First-principles data

tetragonal VPd₆Zn (P4/mmm); r2SCAN; average net Bader charge per V atom 1.32 e; average net Bader charge per Pd atom -0.31 e; average net Bader charge per Zn atom 0.54 e
monoclinic Li₂PaZrS₄ (P2/m); r2SCAN; NN Li–S separation 2.61 Å; NN Zr–S separation 2.65 Å; NN Pa–S separation 2.72 Å
tetragonal Hf₂FeCoIr₂Al₂ (P4̄m2); r2SCAN; shear modulus 111 GPa; E 284 GPa; Poisson's ratio ν 0.27; ρ_calc 12.9 g cm⁻³; bulk modulus of elasticity 207 GPa; universal anisotropy index A^U 0.09
tetragonal Zn₂GeSiN₄ (I4̄2m); r2SCAN; conduction-band effective mass 0.27 m_e
trigonal Au₇Zn₂Al (P3m1); r2SCAN; Re εr at 633 nm wavelength -20; absorptive part ε2 of the complex permittivity for 633 nm light 5.8
Pb5Zr3Ti2O15 (R3m); r2SCAN; ΔE_hull 38 meV per atom; E_coh 5.95 eV atom⁻¹; ρ_calc 7.91 g cm⁻³; SOC-corrected formation energy -2.563 eV atom⁻¹
YPtGa4 (Cmcm); r2SCAN; Re εr at 633 nm wavelength -3.2; absorptive part ε2 of the complex permittivity for 633 nm light 28
triclinic Mg₁₃Ag₂ (P1̄); r2SCAN; 4d orbital population per Ag atom (occupied states) 9.9; barycentre of the filled part of the Ag 4d band referenced to the Fermi energy -5.49 eV
tetragonal Mg₄InSn₅ (P4/mmm); r2SCAN; abs. cross section per particle volume (small sphere in water, 400–700 nm) 8.3 μm²/μm³; abs. cross section per particle volume (small sphere in water, 700–1350 nm) 1.6 μm²/μm³
tetragonal ScHf₄Ru₅ (P4/mmm); r2SCAN; DOS at EF with SOC 0.22 per eV per atom; spin-orbit-corrected cohesive energy E_coh 6.71 eV atom⁻¹
orthorhombic Ta₂Nb₃B₆ (Cmmm); r2SCAN; reflectance at a wavelength of 450 nm 47 %; reflectance at a wavelength of 550 nm 52 %; reflectance at a wavelength of 633 nm 55 %; reflectance at a wavelength of 650 nm 56 %
Sr2GdMoO6 (P21/c); r2SCAN+U; net magnetic moment μ 0.00 μB/atom
orthorhombic Ta₂NbMoS₈ (Pmm2); r2SCAN+rVV10; calculated band gap Eg 0.00 eV
hexagonal CaRu₆As₄ (P6̄m2); r2SCAN; EFG Vzz (Ca) -0.89 ×10²¹ V/m²; (Vxx − Vyy)/Vzz at the Ca site 0.00; magnitude of the Ca quadrupole coupling constant 0.874 MHz; Ca NQR frequency ν_NQR (highest line) 0.187 MHz
trigonal La₂Pd₄GaSn (P3̄m1); r2SCAN; 5p orbital population per Sn atom (occupied states) 2.8; barycentre of the filled part of the Sn 5p band referenced to the Fermi energy -2.86 eV
monoclinic La₂PdAu (P2₁/m); r2SCAN; reflectance at a wavelength of 450 nm 41 %; reflectance at a wavelength of 550 nm 46 %; reflectance at a wavelength of 633 nm 53 %; reflectance at a wavelength of 650 nm 54 %
C11H20N2O4 (P-1); r2SCAN+rVV10; ΔEf -0.27 eV atom⁻¹
orthorhombic Mn₂GaB₂ (Cmmm); r2SCAN; absorptive part ε2 of the interband dielectric function averaged from 800 to 2500 nm 28
monoclinic La₃IrSi₃ (C2/m); r2SCAN; ΔEf -0.88 eV atom⁻¹
monoclinic Zr₄AuZn₅ (C2/m); r2SCAN; average net Bader charge per Zr atom 1.23 e; average net Bader charge per Au atom -1.26 e; average net Bader charge per Zn atom -0.74 e
K2Cu2Te5 (Cmcm); r2SCAN+rVV10; Re εr at 633 nm wavelength 8.9; absorptive part ε2 of the complex permittivity for 633 nm light 8.7
tetragonal Cu₂GaAlS₄ (I4̄2m); r2SCAN shifted to the HSE06 gap; real part of the refractive index at 589 nm with the electric field perpendicular to c 2.61; refractive index along the c axis at 589 nm 2.68
tetragonal LiNb₃Rh₄Bi₄ (I4̄2m); r2SCAN; ⟨V_Bader⟩(Li) 3.8 Å3; ⟨V_Bader⟩(Nb) 16.1 Å3; ⟨V_Bader⟩(Rh) 21.7 Å3; ⟨V_Bader⟩(Bi) 27.1 Å3
rhombohedral SrCd₃(CO₃)₄ (R32); r2SCAN; effective mass of electrons in the (001) plane 0.53 m_e; c-axis electron effective mass 1.6 m_e
C17H18N4S (P-1); r2SCAN+rVV10; ΔEf 0.01 eV atom⁻¹
Cu2MgGeTe4 (I-42m); HSE06; calculated band gap Eg 0.88 eV
cubic Rb₄MgPu₃O₁₂ (Im3̄m); r2SCAN; magnitude of the spin contribution to the plutonium magnetic moment in the presence of SOC 1.86 Bohr magnetons; total spin mag. moment incl. SO coupling 5.65 μB per formula unit
orthorhombic TiW (Amm2); r2SCAN; elastic stiffness constant C11 305 GPa; elastic stiffness constant C12 161 GPa; elastic stiffness constant C13 153 GPa; elastic stiffness constant C22 297 GPa; elastic stiffness constant C23 154 GPa; elastic stiffness constant C33 301 GPa
monoclinic C₁₂H₈CuN₁₀ (P2₁/c); r2SCAN+rVV10; electron density-of-states effective mass 15 m_e; 300 K effective density of conduction-band states NC 1.5e+21 cm^-3; energy distance to the next-lowest conduction band with the same spin orientation 0.00 eV; absolute energy difference between the majority- and minority-spin conduction band edges 1.06 eV; hole density-of-states effective mass 13 m_e; effective valence band density of states (300 K) 1.2e+21 cm^-3
CaPdPt2O6 (Cmmm); r2SCAN; ΔEf -1.25 eV atom⁻¹
skutterudite TbRu₄P₁₂; r2SCAN; elastic stiffness constant C11 313 GPa; elastic stiffness constant C12 107 GPa; elastic stiffness constant C44 110 GPa
InW3Te3 (P63/m); r2SCAN+rVV10; L* (CIELAB colour) 74; colour parameter a* -1; b* value 1; colour coordinate C* (CIELAB) 1